{"compound": "trigonal CHfW", "space_group": "P31m", "system": "niobium at the tungsten position (Nb_W), 16.7% Nb substitution", "method": "r2SCAN", "density of states within about 0.4 eV of the Fermi level [states/eV per atom]": 0.480}
{"compound": "trigonal AgAl3NiPt", "space_group": "P3m1", "method": "r2SCAN+SOC", "density of states within about 0.4 eV of the Fermi level [states/eV per atom]": 0.335}
{"compound": "tetragonal Ba3Fe2O9Sn", "space_group": "P4/mmm", "method": "r2SCAN-L", "density of states within about 0.4 eV of the Fermi level [states/eV per atom]": 0.171, "spin polarisation near the Fermi level [%]": 7.80, "largest spin moment on one atom [μB]": 3.189}
{"compound": "IrPdNi4Ge4Si2", "space_group": "I4mm", "method": "PBEsol", "density of states within about 0.4 eV of the Fermi level [states/eV per atom]": 0.482, "shear modulus (Hill average) [GPa]": 53.18, "Young's modulus (Hill average) [GPa]": 143.7, "highest zone-centre vibration of the computed cell [cm⁻¹]": 382.0, "energy of mixing from PdNi2Ge2Si and IrNi2Ge2Si in the P4mm structure [meV/atom]": -3.826, "Poisson's ratio (Hill average)": 0.351}
{"compound": "hexagonal Au5Ca", "space_group": "P6/mmm", "system": "nickel at the gold position (Ni_Au) (8-fold site), 1 in every 30 substituted", "method": "r2SCAN", "density of states within about 0.4 eV of the Fermi level [states/eV per atom]": 0.334}
{"compound": "rhombohedral InNb3Ru4", "space_group": "R-3m", "system": "zirconium at the niobium position (Zr_Nb) (8-fold site), 1 in every 12 substituted", "method": "HSE06", "density of states within about 0.4 eV of the Fermi level [states/eV per atom]": 0.675}
{"compound": "tetragonal CoFe", "space_group": "P4mm", "system": "neutral boron at an interstitial site (B_i), 32-atom host supercell", "method": "PBEsol", "density of states within about 0.4 eV of the Fermi level [states/eV per atom]": 0.848, "spin polarisation near the Fermi level [%]": -51.10, "net spin moment of the cell [μB]": 67.38, "largest spin moment on one atom [μB]": 2.705}
{"compound": "monoclinic AlGa2Hf3NiRh2", "space_group": "Cm", "method": "PBEsol", "density of states within about 0.4 eV of the Fermi level [states/eV per atom]": 0.486}